Calculated properties

compound & symmetry & system & functional & average volume per atom [Å³/atom] \\
\hline
ScAg2Mg & Fm-3m & -3.6% biaxial strain in the (110) plane & PET-OMAD-S (machine-learned potential) & 17.6 \\